Simulation summary

compound  space group  case  theory  remark  result
Pd5Ag2Te  I4mm, no. 107  I-on-Te substitution (ITe), 1 in 4  PET-OMAD-S (machine-learned potential)  -  substitution energy 1.2 eV
Ca4CdAu3Zn8  Cm  -  MACE-MPA-0 (machine-learned potential)  -  volume 20 Å³/atom
WTaAs3  C2/m, no. 12  (100)-oriented surface, 11.0 Å film  HSE  doubtful: it includes the strain energy of another functional's geometry  surface energy 0.7 J/m2
MgAgP  F-43m, no. 216  (110)-oriented surface, 8.6 Å film  HSE12s  -  calculated smallest direct gap 0.798 eV
Ti3VC2N2  Cm  (010) surface, 5.9 Å film  r²SCAN  -  mean distance to the nearest neighbour 1.962 Å; distance between the film's outermost nuclei 4.623 Å; shortest distance between two atoms 1.886 Å
InAt3  C2/m, no. 12  -  r2SCAN+D3(BJ)  -  energy of formation -0.7 eV/atom
SrCa2In2Ge  Cmcm, no. 63  (010)-oriented surface, 11.7 Å film  HSE  doubtful: it includes the strain energy of another functional's geometry  surface energy 0.4 J/m2
BaAgSi  Immm, no. 71  (100)-oriented surface, 6.7 Å film  GGA-PBEsol  -  surface energy 0.8 J/m2
CrB-type zirconium monosilicide  -  -  GGA-PBEsol  -  density of states within about 0.4 eV of the Fermi level 0.334 states/eV per atom
scheelite-type SrMoO4  I41/a  H substituting for O, 6.25% H  HISS  doubtful  calculated widest gap near the Fermi level 3.166 eV
PtAu3  P-6m2, no. 187  -  LDA  -  density of states within about 0.2 eV of the Fermi level 0.371 states/eV per atom; mean Fermi velocity 9.318 10⁵ m/s
In8BiAs9  R3m, no. 160  far pair  TM  doubtful  net spin moment of the cell 0.244 μB; largest spin moment on one atom 0.016 μB